Calculated properties

- SnPbSi6C4Ge4 in Amm2: GGA-PBEsol formation enthalpy 0.3 eV/atom
- Zn2SiO4 in I-42m: DFT-LDA (remark: doubtful: it includes the strain energy of another functional's geometry) formation enthalpy -2.3 eV/atom [observed: Zn2SiO4 (R-3): formation enthalpy = -1636.7 kJ/mol (298 K)]
- CaAuBi in F-43m: r2SCAN+SOC formation enthalpy -0.8 eV/atom
- Mg8In6AlCd in I4/mmm: r²SCAN formation enthalpy -0.1 eV/atom
- Ti3Pd3Si2Ge in P-6: mBEEF formation enthalpy -0.8 eV/atom
- Sc6Sn2N in Fm-3m: DFT-LDA (remark: doubtful: it includes the strain energy of another functional's geometry) formation enthalpy -1.0 eV/atom
- NiV2Se4 in C2/m: HSE (remark: doubtful: it includes the strain energy of another functional's geometry) formation enthalpy -0.7 eV/atom
- Y2PdAg in P4/mmm: PET-MAD-S 1.6 (machine-learned potential) formation enthalpy -0.6 eV/atom
- Ti4SnPN2 in P-6m2: HSE (remark: doubtful: it includes the strain energy of another functional's geometry) formation enthalpy -1.3 eV/atom
- SrMg2Zn2In2 in R-3m: r²SCAN formation enthalpy -0.3 eV/atom
- Mg3ZnS3Te in Pm: GGA-PBEsol formation enthalpy -1.1 eV/atom
- Sc3HfSn2C2 in P3m1: r²SCAN formation enthalpy -0.9 eV/atom
- PtCu2Al in F-43m: MACE-MPA-0 (machine-learned potential) formation enthalpy -0.5 eV/atom
- Cu8Al in I4/mmm: TM (remark: doubtful: it includes the strain energy of another functional's geometry) formation enthalpy -0.1 eV/atom
- mullite-type Bi2Al4O9: SevenNet-l3i5 (machine-learned potential) formation enthalpy -2.4 eV/atom
- HfNbCN in P3m1: HSE (remark: doubtful: it includes the strain energy of another functional's geometry) formation enthalpy -1.1 eV/atom
- AlIn3Ga2Te6 in Cm: r²SCAN formation enthalpy -0.3 eV/atom
- ZrTiPd in P4/nmm: r2SCAN+rVV10 (remark: doubtful: it includes the strain energy of another functional's geometry) formation enthalpy -0.5 eV/atom
- BaAs3 in C2/m: MACE-MPA-0 (machine-learned potential) formation enthalpy -0.6 eV/atom
- VWIrRh5 in Amm2: r²SCAN formation enthalpy -0.4 eV/atom
- IrPt3Sb8 in R-3: r2SCAN+SOC formation enthalpy -0.5 eV/atom
- BaMgPtGe2 in I-4m2: DFT-LDA (remark: doubtful: it includes the strain energy of another functional's geometry) formation enthalpy -0.7 eV/atom
- Ru7Ni3 in P-6m2: GGA-PBEsol formation enthalpy 0.1 eV/atom
- K2Ge2F4ICl in Pm: GGA-PBEsol formation enthalpy -2.0 eV/atom